DFT-r2SCAN run on AlV2C [#194], chromium incorporated on the aluminum sublattice (Cr_Al) (remark: not checked against measurements) finished: defect formation energy of dissolved Cr, chemical potentials fixed by bulk Cr and bulk Al = 1.45 eV
rev-vdW-DF2 on r2SCAN+rVV10 geometries run on TiSi2O6 in the amorphous state, one Cl2 molecule, most favorable site in one cell, center to nearest glass atom 3.08 Å before insertion, shortest contact after insertion 2.97 Å for Cl–Ti (remark: not checked against measurements; a learned potential made the glass; for the intact gas, which may also react with the glass) finished: E_sol (vs. free gas, < 0 if bound) = -0.62 eV
PBEsol on r2SCAN geometries run on Al3Ni2 [#164], bismuth incorporated on the nickel sublattice (BiNi) (remark: not checked against measurements) finished: defect formation energy of dissolved Bi, chemical potentials fixed by bulk Bi and bulk Ni = 4.51 eV
DFT-r2SCAN run on ditungsten carbide [P-31m, no. 162], Mn dopant on a C site, lowest-energy inequivalent site, rich limits bounded by the elemental phases or spontaneous vacancy formation, competing compounds not considered (remark: not checked against measurements) finished: Mn impurity formation energy in the W-rich limit, referenced to bulk Mn = 3.82 eV, Mn impurity formation energy in the C-rich limit, referenced to bulk Mn = 3.90 eV